Computed values

When C-site Pt in 4H-SiC (4H, C(k) site, neutral charge state) is calculated with HSE06 hybrid DFT (remark: from a small supercell, whose images affect the defect strongly), the Pt self-force constant along the softest principal axis is 20.1 eV/Å², the intermediate principal value of the onsite force-constant tensor Φ$_{ii}$ of the platinum atom is 20.1 eV/Å² and the maximum principal value of the onsite force-constant tensor Φ$_{ii}$ of the platinum atom is 27.0 eV/Å².